Simulation summary

crystal; space group; case; theory; remark; result; measured
NaAlSe2; I-42d; -; sX-LDA; -; calculated E_g 3.1 eV; -
Ga5AlP3As3; #156; Hg incorporated on the Ga sublattice (Hg_{Ga}) (site 1 of 5), 1 in 15; AM05; doubtful: it includes the strain energy of another functional's geometry; ΔE_sub 1.5 eV; -
Ga2Sn2Bi; #127; (100) surface, 12.8 Å film; HSE06; doubtful; average DOS within approximately ±0.2 eV of the Fermi level 0.334 states/eV per atom; -
PtAuAg2; #25; (110) surface, 4.6 Å film; PBEsol; -; average DOS within approximately ±0.2 eV of the Fermi level 0.506 states/eV per atom; -
MgHfZn11; #2; Ag incorporated on the Zn sublattice (Ag_{Zn}) (site 5 of 7), 1 in 22; PET-OMat-S (machine-learned potential); -; ΔE_sub 0.0 eV; -
ordered Mg0.75Zn0.25Se; #215; -; HSE06; -; unit-cell parameter a 5.892 Å; -
TiNiSi-type LaPdSn; -; (001) surface, 4.0 Å film; HSE06; -; work function Φ 2.7 eV; -
ReFeP; #62; -; PBEsol+DMFT; -; "maximum long-time d-shell magnetic moment in the paramagnetic phase 0.132 μ_B; instantaneous d-shell moment (maximum over sites) 1.645 μ_B; QP mass enhancement 1.209"; -
Ag3Cu2; R-3m; Zn substituting for Cu (next to 3 Ag and 9 Cu), 1 in 16; r2SCAN+rVV10; -; average DOS within approximately ±0.4 eV of the Fermi level 0.286 states/eV per atom; -
Ag3PO4; R3c; Ge substituting for P, 1 in 8; r²SCAN; -; ΔE_sub 3.8 eV; -
BaAuAl2Ge; I4mm; -; OFR2; -; average DOS within approximately ±0.2 eV of the Fermi level 0.290 states/eV per atom; -
CoNi2; Immm; neutral Ni-on-Co antisite, 27-atom cell; PBEsol; -; "average DOS within approximately ±0.4 eV of the Fermi level 1.179 states/eV per atom; spin polarisation near the Fermi level -64.27 %; net magnetic moment of the simulation cell (spin only) 24.88 μ_B; largest on-site spin moment 1.745 μ_B"; -
Ni2AuSn; #139; (101) surface, 13.2 Å film; r²SCAN; -; work function Φ 4.7 eV; -
Gd2S3-type Sc2O3; -; (100) surface, 11.2 Å film; HSE06; -; calculated minimum direct band gap 4.273 eV; bulk Sc2O3 (Ia-3): band gap 5.7 eV
HfZrCN; #99; neutral N-site vacancy (V_{N}) (next to 2 Hf and 4 Zr), 48-atom cell, from the pure elements; PBEsol; -; E_f 3.5 eV; -
Ta2Co6B; Fm-3m; (111) surface, 8.5 Å film; r²SCAN; -; "average DOS within approximately ±0.2 eV of the Fermi level 0.587 states/eV per atom; spin polarisation near the Fermi level -51.85 %; largest on-site spin moment 0.988 μ_B"; -
Co3NiPt4; #1; -; r²SCAN; -; formation energy per atom -0.1 eV atom⁻¹; -
Sr2PdO4; #55; (010) surface, 14.6 Å film; HISS+SOC; -; ionization potential 5.5 eV; -
monoclinic AlNbO4; -; Sn incorporated on the Al sublattice (Sn_{Al}), 1 in 6; LDA; -; "net magnetic moment of the simulation cell (spin only) 1 μ_B; largest on-site spin moment 0.560 μ_B"; -
BeCdSe2; #122; (110) surface, 8.0 Å film; PET-OMat-S (machine-learned potential); -; γ_surf 0.3 J m⁻²; -
Ti4AuAsN2; P-6m2; -; BEEF-vdW; doubtful: it includes the strain energy of another functional's geometry; formation energy per atom -1.1 eV atom⁻¹; -
Fe2Ir3Zn; #123; (101) surface, 7.8 Å film; r²SCAN; -; "average DOS within approximately ±0.2 eV of the Fermi level 0.879 states/eV per atom; spin polarisation near the Fermi level 16.43 %; largest on-site spin moment 3.145 μ_B"; -
VSiSb; #129; (100) surface, 3.5 Å film; HSE12s; -; magnetic moment 0.7 μB per atom; -
YPd2Ga; #62; -; LDA; -; average DOS within approximately ±0.4 eV of the Fermi level 0.514 states/eV per atom; -
Cd4Hg2S5Te; #21; neutral S-site vacancy (V_{S}) (site 1 of 3), 24-atom cell, from the pure elements; LDA; doubtful: it includes the strain energy of another functional's geometry; E_f 2.4 eV; -
Zr2AuAg; #139; (100) surface, 10.6 Å film; r2SCAN+SOC; doubtful: it includes the strain energy of another functional's geometry; γ_surf 1.5 J m⁻²; -
BaCaSn2O6; #31; S incorporated on the O sublattice (S_{O}) (site 1 of 4), 1 in 24; LDA; doubtful: it includes the strain energy of another functional's geometry; ΔE_sub 4.3 eV; -
ordered Na0.5Li0.5O; #194; (11-20) surface, 6.6 Å film; r2SCAN+D4; -; calculated E_g 2.4 eV; -
Ge2Bi2S5; P-3m1; sheet, 1 layer; HSE06; -; calculated minimum direct band gap 1.183 eV; -
ordered TaW0.5Mo0.5; #123; (110) surface, 9.1 Å film; LDA; -; average DOS within approximately ±0.2 eV of the Fermi level 0.871 states/eV per atom; -
CsRbHCl; #160; (11-20) surface, 9.1 Å film; r2SCAN+D3(BJ); -; EA 0.5 eV; -
ordered In0.6Al0.4Sb; #160; (11-20) surface, 9.0 Å film; PBEsol; -; calculated E_g 0.7 eV; -